Computed values

Task: estimate the r²SCAN result for a defect pair of phosphorus substituting for silicon and carbon substituting for oxygen in alpha-quartz SiO2 (M_tot = 1 μ_B at q = +2, M_tot = 2 μ_B at q = +1, metastable state at q = +1) (remark: one charge is never the lowest (negative U); it has rearranged away from the named sites; a lower electronic state was found; the pair isn't bound at some charges; such energies were too low in their lab check).
Answer: vertical emission energy for radiative capture of an electron by the defect in charge state +2 1.28 eV, vertical optical transition energy for electron ionization at q = +1 5.98 eV, vertical optical emission energy, defect to valence band, charge +1 before capture 0.63 eV and vertical valence-band-to-defect transition energy, initial charge +2 5.32 eV

Task: estimate the PBEsol ΔSCF on r²SCAN+rVV10 geometries result for a surface Hf atom (bonded to 5 O, and to S of the adsorbate; 1.6 Å below the adsorbate-free surface's top heavy atom) beside adsorbed atomic S on hydroxylated monoclinic HfO2(-111), with 2.3 terminal OH and 2.3 bridging OH per nm² (coverage 0.76 per nm²) (remark: its lab check passed, but had no case like this; a bond of the surface opens; less sure for a transition metal in a compound).
Answer: Hf 4f7/2 relative binding energy (substrate line set to zero) -0.02 eV